First-principles data

* monoclinic FeYSi$_{2}$ in P2$_{1}$/m: r2SCAN maximum spin moment within an atomic sphere 0.84 μ_B